Computed values

Compound	Symmetry	Method	Highest polar LO phonon frequency [cm⁻¹]	measured
orthorhombic CrHPO₃·2H₂O	#19	r2SCAN+U and HSE06	3643	-
tetragonal C₁₄H₂₄FeKN₈	#87	r2SCAN+rVV10 and HSE06	3196	-
triclinic RhSi₃P₂	#1	DFT-r2SCAN	533	-
tetragonal C₄H₆FN₃Zn	#122	r2SCAN and r2SCAN+rVV10	3146	-
trigonal cesium lithium gallium fluoride Cs₂LiGaF₆	#164	DFT-r2SCAN	573	-
rhombohedral ScSb₃Te₆	#166	r2SCAN and r2SCAN+rVV10	205	-
cervantite (antimony tetroxide)	-	DFT-r2SCAN	814	-
tetragonal YBi₂O₄I	#123	DFT-r2SCAN	527	-
trigonal strontium ruthenium tantalum oxide SrRuTaO₆	#149	r2SCAN and HSE06	723	-
rhombohedral lithium tantalum oxide Li₇TaO₆	#146	DFT-r2SCAN	797	-
monoclinic Sr₂GeP₂	#14	r2SCAN and r2SCAN+rVV10	407	-
chalcopyrite copper gallium sulfide	-	DFT-r2SCAN	390	-
Ba3Rh2O9	R-3c	r2SCAN and HSE06	727	-
hexagonal manganese titanium oxide Mn₃TiO₈	#186	r2SCAN+U and HSE06	796	-
Mg5MnSe6	C2/m	r2SCAN and PBEsol+U	320	-
orthorhombic chromium zirconium oxide Cr₂ZrO₈	#31	DFT-r2SCAN	1090	-
Li2MnO2	P-3m1	r2SCAN+U and HSE06	689	-
Na3MoO3N	Pmn21	DFT-r2SCAN	1018	-
hexagonal cadmium sulfide	#186	r2SCAN and r2SCAN+rVV10	301	CdS (phase not stated): zone-centre LO phonon 305 cm⁻¹ (single crystal, 80 K, A1 and E1 not separated, Raman scattering)
RbTmO2	R-3m	DFT-r2SCAN	509	-
rhombohedral calcium lutetium oxide Ca₃Lu₄O₉	#146	DFT-r2SCAN	672	-
trigonal strontium tin iridium oxide SrSnIrO₆	#163	r2SCAN and HSE06	688	-
tetragonal La2CoO4	I4/mmm	r2SCAN+U and HSE06	713	-
rhombohedral NiTe₆O₁₃	#148	r2SCAN+U and HSE06	788	-